{"compound": "IrNi2GeSi2", "space_group": "Pm", "method": "SCAN", "DOS within ~0.4 eV of EF [states/eV per atom]": 0.192}